First-principles data

an optimally tuned hybrid with spin-orbit coupling gives O1 Rb6 Se2 (P-3m1) a computed E_gap of 3.58 eV. r²SCAN+D4 predicts that F4 I1 O2 Sb1 (P-1) has a computed E_gap of 2.25 eV.